GdB12 in Fm-3m, +1% uniaxial strain along [110] / DFT-PBEsol / magnetic moment per atom: 0.53 μB per atom
Cd₃Zn₄S₄Se₃ in #160 / SevenNet-l3i5+D3(BJ) (machine-learned potential) (remark: without LO-TO splitting) / maximum zone-center phonon frequency (no LO-TO splitting): 322 cm⁻¹
BaSrTi₂O₆ in #225, ε_[111] = +3%, uniaxial / DFT-PBEsol / CBM effective mass: 0.56 m_0
KMoSO in #160 / DFT-PBEsol / formation enthalpy: -1.09 eV/atom